Computed values

a single W adatom at a B step (with a triangular microfacet) of Ru(0001); transition-state theory on PBEsol (remark: the same calculation in r2SCAN+rVV10 missed its lab check on barriers; the adatom is metastable, as it's lower once it enters or rearranges the surface); Γ$_{edge}$ per path for hops along the step foot at 25 °C 0.0035 s⁻¹; Γ$_{edge}$ per path for hops along the step foot at 100 °C 3.1 s⁻¹; Γ$_{edge}$ per path for hops along the step foot at 250 °C 7300 s⁻¹; Γ$_{edge}$ per path for hops along the step foot at 400 °C 540000 s⁻¹
single aluminum adatom at an A-type step, with its square microfacet, on Mg(0001); transition-state theory on PBEsol with r2SCAN+rVV10's prefactor (remark: the same calculation in r2SCAN+rVV10 missed its lab check on barriers; the adatom is metastable, as it's lower once it enters or rearranges the surface); Γ$_{edge}$ per path for hops along the step foot at 25 °C 70000 s⁻¹; Γ$_{edge}$ per path for hops along the step foot at 100 °C 2.7e+06 s⁻¹; Γ$_{edge}$ per path for hops along the step foot at 250 °C 1.7e+08 s⁻¹; Γ$_{edge}$ per path for hops along the step foot at 400 °C 1.7e+09 s⁻¹